Compound; Symmetry; Theory; Remark; Result
alpha-Al2O3; R-3c; r2SCAN; -; "energy released upon reaction with solid Ni 0.00 eV per Ni atom; mass of Ni taken up in step 1 relative to initial sample mass 0.0 %"
WC-type hafnium nitride; -; r2SCAN; the crystal is unstable; energy released upon reaction with solid Ni 1.70 eV per Ni atom
magnesium aluminate spinel; -; r2SCAN; -; "energy released upon reaction with solid Ni 0.00 eV per Ni atom; mass of Ni taken up in step 1 relative to initial sample mass 0.0 %"